At the HSE06 ΔSCF on r2SCAN+rVV10 geometries level, a C atom (bonded to 2 O, and to O of the surface) of intact adsorbed CO2 on pristine am-InGaZnO₄ surface (adsorption density 0.86 nm⁻²) (remark: not checked against measurements; one small patch, and a learned potential made the glass; a bond of the surface opens; less sure, as electrons probably drifted into a level that the hole pulls down) shows a ΔEB(C 1s) relative to C bound to 2 O in CO₂(g) of -1.82 eV.
At the ωB97M-V/SMD//B3LYP-D4 with 12 explicit outer waters plus a DLPNO-CCSD(T) correction found without them level, the ligand exchange [Au(H₂O)₂]⁺ + C₃H₄N₂ → [Au(C₃H₄N₂)(H₂O)]⁺ + H₂O in water (ligand, in any protonation state: pyrazole) (remark: the same calculation in ωB97M-V/SMD missed its lab check; the method's mean absolute error on like measurements is 2.3 log units) shows a log10 of the stability constant at 25 °C of 11.0.
According to r2SCAN + spin-orbit coupling, Ca₅Au₃ in I4/mcm (r²SCAN geometry) has a G/A (ballistic) across (001) of 0.222 ×10¹⁵ S/m², a G/A (ballistic) across (100) of 0.233 ×10¹⁵ S/m², a G/A (ballistic) across (110) of 0.240 ×10¹⁵ S/m², a G/A (ballistic) across (101) of 0.236 ×10¹⁵ S/m² and a G/A (ballistic) across (111) of 0.243 ×10¹⁵ S/m².
According to PBE0-D3(BJ)//ωB97X-D3(BJ), the BH(CO)⁻ + H dissociation channel of electron attachment to an isolated BH₂(CO) molecule (remark: not checked against measurements) has a thermochemical threshold at 0 K of 2.64 eV.
At the LAK on r2SCAN geometries level, a Zn atom (neighbours O at 2.03, 2.03, 2.07, 2.19 and 2.23 Å; H at 1.78 Å; nearest metal In at 3.13 Å; 1.78 Å from the defect) at interstitial H (charge 0; as H on metal; nearest metals Zn at 1.8 Å, Ga at 2.7 Å, Zn at 2.9 Å, In at 2.9 Å and In at 3.2 Å) in amorphous In-Ga-Zn-O (In:Ga:Zn = 1:1:2) (remark: a learned potential made the glass; the structure isn't a minimum in HSE06; this form is never the stable one in HSE06) shows an integrated s spin density within the atom's PAW sphere of 0.000 electrons, an atomic p spin population (PAW sphere) of 0.016 electrons and a d-orbital spin population in the atom's PAW sphere of 0.061 electrons.
According to HSE, a magnesium atom occupying a silicon lattice site (Mg_{Si}) in α-quartz silica (q = -1, S = 1/2, approximately C1 symmetry) (remark: HSE06, which gave the structure, may spread the hole too far) has a total spin population on the Mg atoms of -0.01 electrons, a total spin population on the O atoms of 1.01 electrons and a total spin population on the Si atoms of -0.01 electrons.
At the r2SCAN on r2SCAN+rVV10 geometries level, one Ar atom in hydrogenated amorphous silicon carbonitride (SiCN:H) with 21% H (modelled as Si46N32C26H28) (at one cell's bottleneck, in a ring of 11 Si, 5 C and 6 N atoms, centred 1.69 Å from the nearest atom of the undisturbed glass, closest contact Ar to H 2.24 Å) (remark: not checked against measurements; the glass is a bond-switching model) shows an overall permeation barrier along the optimal minimum-energy path (MEP) through the glass, referenced to the isolated gas species of 1.06 eV and an overall diffusion barrier along the optimal minimum-energy path (MEP) through the glass, referenced to the lowest-energy site of 1.00 eV.
At the LC-ωPBE-D3(BJ)/SMD//B3LYP-D4 level, low-k OSG Si-O scission by 2 HF (aqueous, cluster model Si(OSiH₃)₂(CH₃)-OSiH₃) (direct mechanism with no adduct intermediate, 3 additional explicit waters, preformed etchant complex at 1 mol/L) (remark: this method missed its lab check; the change with temperature is unreliable) shows a log10 k (Eyring, per bond, k in s⁻¹, 80 °C, 1 M preassociated etchant) of -0.4.
According to rev-vdW-DF2 + harmonic transition-state theory, near-surface diffusion of atomic N into the Ir(111) slab (10.3 nitrogen adatoms per square nanometer (6 per cell), all left on the surface but the most weakly bound, which moves from its best buried site no deeper than 2.15 Å to its best site 2.15 to 4.3 Å deep) (remark: not checked against measurements) has a log₁₀ rate constant (s⁻¹) at 200 °C of -10.2, a log₁₀ rate constant (s⁻¹) at 300 °C of -6.1 and a log₁₀ rate constant (s⁻¹) at 400 °C of -3.2.
According to PBEsol ΔSCF on r2SCAN+rVV10 geometries, a Cl atom (in Cl5Si2; bonded to Si; accepting an H bond from O; Cl-Si 2.19 Å; one of 3 alike) of the adsorbed product of the step O-H* + Si2Cl6 → O-Si(SiCl3)Cl2* + HCl (SiCl3 = trichlorosilyl) on α-Al₂O₃ (0001) (hydroxylated, bridging OH: 15.3 nm⁻²) (adsorption density 0.73 nm⁻²) (remark: its lab check passed, but had no case like this; the product may have lower forms) has a Cl 2p3/2 core ionization energy (relative to the vacuum level of the surface with no adsorbate, calibrated using one experimental peak) of 202.50 eV.
According to B3LYP-D4/C-PCM with no outer waters, [MoO₂(C₆H₅O₃)(OH)(H₂O)] (solvent: water) (distorted octahedral, singlet, ligand bound by 1 carbonyl O and 1 phenolic O; ligand, in any protonation state: maltolate) has a bond distance d(O–H) for the H with the most positive atomic charge of 0.971 Å, a zero-point energy correction of 384.5 kJ/mol and a coordination number of Mo of 6.
According to r2SCAN with semicore states, the 28 Ga atoms in amorphous In-Ga-Zn-O (In:Ga:Zn = 2:2:1) (quenched structure 5, no defects) (remark: such values missed their lab check; a learned potential made the glass) has an avg. ⁷¹Ga QCC magnitude (C_Q, all sites) of 17.0 MHz, a mean gallium-71 quadrupolar coupling magnitude C_Q for the 14 atoms with 4 oxygen nearest neighbours of 18.4 MHz and a mean gallium-71 quadrupolar coupling magnitude C_Q for the 12 atoms with 5 oxygen nearest neighbours of 14.3 MHz.
At the r²SCAN level, a self-supporting film (orientation (111), thickness 0.24 nm) of scandium trialuminide (Al₃Sc) in Pm3̄m (1-atomic-layer slab, [101̄] transport direction, 300 K) (remark: not checked against measurements) shows a width-normalized ballistic conductance at ΔEF = -0.2 eV of 3.67 G₀/nm, a width-normalized ballistic conductance at ΔEF = -0.1 eV of 3.04 G₀/nm, a width-normalized ballistic conductance at ΔEF = +0.1 eV of 1.76 G₀/nm and a width-normalized ballistic conductance at ΔEF = +0.2 eV of 1.63 G₀/nm.
At the transition-state theory on HSE06-D3(BJ)//r2SCAN+rVV10 level, the reaction SiH4(g) → SiH3* + H* (dissociative adsorption) at the two atoms of one dimer (bare Si and bare Si) on clean Si₀.₂₅Ge₀.₇₅(001)-(2×1) at the in-plane lattice constant of Si (−3.0% strain) (2.36 nm² surface cell) (remark: r2SCAN+rVV10 missed its lab check on barriers; one random arrangement of the alloy) shows a log10 of the number of barrier crossings per second per free site from the gas at 1 Torr, 300 °C of 3.4, a log10 of the number of barrier crossings per second per free site from the gas at 1 Torr, 400 °C of 3.4, a log10 of the number of barrier crossings per second per free site from the gas at 1 Torr, 500 °C of 3.3, a log10 of the rate constant in s⁻¹ from the adsorbed state at 300 °C of 9.2, a log10 of the rate constant in s⁻¹ from the adsorbed state at 400 °C of 9.6 and a log10 of the rate constant in s⁻¹ from the adsorbed state at 500 °C of 9.9.
At the r2SCAN + T-matrix and Boltzmann transport level, a sodium atom occupying a gallium lattice site (Na_{Ga}) in beta-gallium oxide in C2/m (octahedral Ga site, -2 charge state, free-carrier scattering neglected, defect concentration 1×10²⁰ cm⁻³, directionally averaged) (remark: this method missed its lab check on dopants that give free carriers; the defect's scattering is probably a little low) shows a κph at 300 K for a 20 nm phonon-boundary scattering length of 5.52 W/m·K, a κph at 300 K for a 100 nm phonon-boundary scattering length of 8.88 W/m·K and a κph at 300 K for a 1000 nm phonon-boundary scattering length of 13.5 W/m·K.
At the r2SCAN+rVV10 level, a shorted capacitor of wurtzite Al0.67Sc0.33N (0001) between Ti-ended TiN(111) electrodes (8 cation planes thick, ordered alloy with zigzag chains of the rarer cation, rock-salt TiN strained to fit the film, abrupt single-domain model, with 1/3 N removed for each outermost cation at its top interface) (remark: not checked against measurements; the electrode is strained by up to 5.6%) shows an interface-averaged electron Schottky barrier in the up-polarized state minus that in the down-polarized state of -0.51 eV, an energy difference between polarization states (up minus down) of 0.02 J/m^2 and a top-electrode voltage needed to cancel the built-in energy bias between the two polarities, to first order of -0.01 V.